Simulation summary

| Formula | Case | Theory | Remark | Result |
|---|---|---|---|---|
| Cu(100)-supported Pt2 cluster | lowest heaped or upright form | r2SCAN+rVV10 | - | shortest Pt-Pt bond length in the cluster 2.35 Å; shortest interatomic distance to Cu in the surface 2.43 Å; Bader net charge on the supported cluster (positive = electron-deficient) -0.63 e; Σm_Hirshfeld over the cluster atoms (spin only) 0.9 Bohr magnetons; adhesion energy from a single-point free-cluster reference at the supported geometry (positive if bound) 4.45 eV |
| homoepitaxial Pt cluster of 4 atoms on Pt(111) | lowest flat-lying form | r2SCAN+rVV10 | the program warned about an electronic state | shortest Pt-Pt bond length in the cluster 2.53 Å; shortest interatomic distance to Pt in the surface 2.55 Å; Bader net charge on the supported cluster (positive = electron-deficient) -0.19 e; Σm_Hirshfeld over the cluster atoms (spin only) 0.0 Bohr magnetons; adhesion energy from a single-point free-cluster reference at the supported geometry (positive if bound) 11.24 eV |
| a 2-atom Pt cluster on Si(111), with one H on each top Si atom | lowest form found, including any reaction with the surface | r2SCAN+rVV10 | it reacts with the surface, and a lower structure may well be missing | shortest Pt-Pt bond length in the cluster 2.83 Å; shortest interatomic distance to H in the surface 1.58 Å; Σm_Hirshfeld over the cluster atoms (spin only) 0.0 Bohr magnetons; adhesion energy from a single-point free-cluster reference at the supported geometry (positive if bound) 7.62 eV |
| clean TiN(100) surface with an adsorbed Pt_2 cluster | lowest flat-lying form | r2SCAN+rVV10 | - | shortest Pt-Pt bond length in the cluster 2.54 Å; shortest interatomic distance to Ti in the surface 2.57 Å; Bader net charge on the supported cluster (positive = electron-deficient) -1.23 e; Σm_Hirshfeld over the cluster atoms (spin only) 0.6 Bohr magnetons; adhesion energy from a single-point free-cluster reference at the supported geometry (positive if bound) 6.02 eV |
| cluster of 2 platinum atoms on a bare (10-10)-oriented wurtzite ZnO substrate | lowest heaped or upright form | r2SCAN+rVV10 | - | shortest Pt-Pt bond length in the cluster 2.31 Å; shortest interatomic distance to O in the surface 2.01 Å; Bader net charge on the supported cluster (positive = electron-deficient) -0.07 e; Σm_Hirshfeld over the cluster atoms (spin only) 1.9 Bohr magnetons; adhesion energy from a single-point free-cluster reference at the supported geometry (positive if bound) 2.66 eV |
| W(110)-supported Pt4 cluster | lowest heaped or upright form | r2SCAN+rVV10 | - | shortest Pt-Pt bond length in the cluster 2.56 Å; shortest interatomic distance to W in the surface 2.52 Å; Bader net charge on the supported cluster (positive = electron-deficient) -2.34 e; Σm_Hirshfeld over the cluster atoms (spin only) 0.0 Bohr magnetons; adhesion energy from a single-point free-cluster reference at the supported geometry (positive if bound) 16.12 eV |
| clean ZrN(100) surface with an adsorbed Pt_4 cluster | lowest flat-lying form | r2SCAN+rVV10 | - | shortest Pt-Pt bond length in the cluster 2.56 Å; shortest interatomic distance to Zr in the surface 2.60 Å; Bader net charge on the supported cluster (positive = electron-deficient) -2.98 e; Σm_Hirshfeld over the cluster atoms (spin only) 0.0 Bohr magnetons; adhesion energy from a single-point free-cluster reference at the supported geometry (positive if bound) 14.83 eV |